crystal, space group, system, functional, result
VTiTa2C4, P2/m, ε_biax = -1% in the (010) plane, PBEsol, lattice parameter along the a axis 5.237 Å; b-axis lattice constant 3.093 Å; length of lattice vector c 5.279 Å; density ρ 10.49 g cm⁻³; average nearest-neighbor distance ⟨d_NN⟩ 2.135 Å; minimum first-shell distance around Ta 2.169 Å
Zn2Mg2S2SeTe, P1, ε_biax = -2% in the (001) plane, PBE, lattice parameter along the a axis 6.565 Å; b-axis lattice constant 7.000 Å; length of lattice vector c 8.459 Å; density ρ 3.845 g cm⁻³; average nearest-neighbor distance ⟨d_NN⟩ 2.438 Å; minimum first-shell distance around Zn 2.341 Å